Q: What does r²SCAN give for Ta3PbS6 (space group No. 193)?
A: The heat of formation is -1.19 eV/atom.

Q: What does r2SCAN+rVV10 give for Pb11BaLi (space group No. 12)?
A: The heat of formation is -0.17 eV/atom.